CuAuInAlTe4 in I-4, -1.6% biaxial strain in the (110) plane by PET-OMAD-S (machine-learned potential) → V/N 29.2 Å^3/atom
Hg3 Mg1 Se3 Te1 in P3m1, trigonal by PET-MAD-S 1.6+D3(BJ) (machine-learned potential) → V/N 29.8 Å^3/atom
Sb4 Se7 Si1 in P-3m1, trigonal by r2SCAN+rVV10 → V/N 26.0 Å^3/atom
Cr8Ir in I4/mmm by PET-OMat-S (machine-learned potential) → V/N 12.0 Å^3/atom